DFT results

formula & space group & system & theory & calculated maximum bandgap in the neighbourhood of the Fermi energy [eV] & calculated E$_{gap}$ (HOMO-LUMO) [eV] & total spin moment m$_s$ of the cell [μ_B] & maximum local spin moment [μ_B] \\
\hline
CsRbAg$_4$I$_6$ & Amm2 & tellurium atom occupying an iodine lattice site (site 4 of 4), 16.7% Te & r2SCANh & 1.779 & 1.087 & 1 & 0.423 \\